Simulation summary

With ωB97M-V/SMD//B3LYP-D4, we obtain for the hydrolysis of the B–F bond in [B(OH)F$_2$–F]⁻ by H2O in aqueous solution (3 further explicit waters, in pure water, dissociative path) (remark: this method missed its lab check) a relative Gibbs energy of the pre-reactive complex (25 °C, separated reactants as zero) of 15.4 kJ mol⁻¹, a G$_{rel}$ of the intermediate (bond cleaved without replacement, T = 25 °C, isolated reactants as zero) of 83.7 kJ mol⁻¹ and a free energy of the product complex with respect to the isolated reactants at 25 °C of 38.2 kJ mol⁻¹.
With ωB97M-V//ωB97X-D3(BJ), we obtain for gaseous BH2(OMe2) (name: (dimethyl ether)dihydridoboron) (remark: not checked against measurements) an adiabatic ionization energy of 4.89 eV.
Calculations on oxygen interstitial (O_i) in a-InGaZnO$_4$ quenched at a rate of 270 K/ps (at a site where it rests at charge 0 as a peroxide ion, with O bonded to Ga at 1.84 Å, Zn at 2.01 Å, and O bonded to In at 2.13 Å) with r²SCAN (remark: a learned potential made the glass; not checked against measurements, and a related check on crystals missed; a single hole may be bound too weakly; one site in one model; a lower form of another sort isn't counted) yield a (−1/0) thermodynamic transition level below the conduction band edge of 0.63 eV, a (−2/−1) thermodynamic transition level below the conduction band edge of 1.04 eV, a (−1/0) thermodynamic transition level above the valence band edge of 0.61 eV and a (−2/−1) thermodynamic transition level above the valence band edge of 0.20 eV.
Calculations on an O atom (neighbours Ga at 1.83 Å (which has 4 O), Ga at 1.88 Å (4 O), Ga at 2.01 Å (5 O)) in a-Ga$_2$O$_3$ (quenched sample no. 4, free of defects, convolved with a 1 eV broadening function, energies calibrated on the observed peak of ZnO) with r²SCAN with half a core hole (remark: such values missed their lab check; a learned potential made the glass) yield an oxygen K-edge XAS onset (0.25 Mb cross-section threshold) of 532.91 eV, an O K-edge XAS intensity-weighted average energy (IWAE, 528–548 eV) of 539.11 eV, an energy position of peak 1 of 3 in the O K-edge X-ray absorption near-edge structure of 534.9 eV, an O K-edge NEXAFS peak energy (2nd peak out of 3) of 538.5 eV and an oxygen K-edge NEXAFS peak position (3rd peak out of 3) of 541.1 eV.